crystal	symmetry	method	mean distance from the Hg site to its 6 nearest neighbours [Å]
HgSnZn2Te4	C2/m	r²SCAN	3.091
Hg4SSe2Te	P2/m	r²SCAN	2.892
HgPb2Sn3Te6	C2/m	r²SCAN	3.195
Nb2HgCl6	C2/m	r2SCAN+D3(BJ)	3.328
Mg2HgI6	C2/m	r2SCAN+rVV10	3.013
MgHg2Cl6	C2/m	r2SCAN+D3(BJ)	2.678